First-principles data

With DFT (r2SCAN), we obtain for Mg3Be8Al6GeSiN16 (P3m1) (remark: or more) a m_h* along the heaviest direction of 50 m_e. Calculations on Cs3K(TeO3)2 (P321) with DFT (r2SCAN) yield a m_h* along the heaviest direction of 4.60 m_e, an energy separation between the highest and second-highest valence bands at the VBM k-point of 0.21 eV, a minimum splitting between the top two valence bands near the VBM of 0.00 eV and a depth of the highest opposite-spin valence state below the valence band maximum of 0.00 eV. Calculations on Cs₂PrTe₂Br (P3̄m1) with r2SCAN+rVV10 (remark: or more) yield a m_h* along the heaviest direction of 50 m_e. With DFT (r2SCAN), we obtain for LiCuBeAl₂S₅ (P2₁) (remark: or more) a m_h* along the heaviest direction of 50 m_e. Calculations on K2Bi(BO3)(CO3) (R-3m) with r2SCAN+rVV10 (remark: or more) yield a m_h* along the heaviest direction of 50 m_e. Calculations on Na₄MoO₄Te (P4̄2m) with r2SCAN+rVV10 (remark: or more) yield a m_h* along the heaviest direction of 50 m_e. Calculations on GaS (P42/m) with r2SCAN+rVV10 (remark: or more) yield a m_h* along the heaviest direction of 50 m_e.